crystal  case  method  remark  energy released on binding a free O atom, with the defect in charge state 0 both before and after [eV]  energy released on binding a free O atom, with the defect in charge state -1 both before and after [eV]  oxygen binding energy referenced to the free atom (Fermi energy at the Si$_{0.75}$Ge$_{0.25}$ valence-band maximum, positive if favourable) [eV]  energy gain on capture of a neutral O atom from vacuum (Fermi level at the centre of the Si$_{0.75}$Ge$_{0.25}$ gap, positive if exothermic) [eV]  O binding energy relative to the gas-phase atom (positive when bound, electron chemical potential at the Si$_{0.75}$Ge$_{0.25}$ CBM) [eV]
Si dangling bond (backed by three O) with added O near the interface of SiO2 on Si0.75Ge0.25(110) strained to Si  4.3 Å into the amorphous SiO2 from interface 2  HSE  one site in one model; the site was built around H, so may be tight; a lower structure may be missing; not checked against measurements  4.97  6.97  4.66  5.56  6.13